Simulation summary

α-cristobalite SiO₂(101) with a single-silanol density of 4.9 nm⁻², band of the antisymmetric C-H stretch of CH3 bonded to Si (6 modes per cell) at the reacting site before the step O-SiMe3* + AlCl3 → O-AlCl2* + SiMe3Cl (earlier: SiMe3(NMe2) binds at O-H and loses NMe2 as HNMe2), 1.6 nm² cell
functional: rev-vdW-DF2
remark: such values missed their lab check in r2SCAN+rVV10
harmonic wavenumber (intensity-weighted mean): 3010 cm-1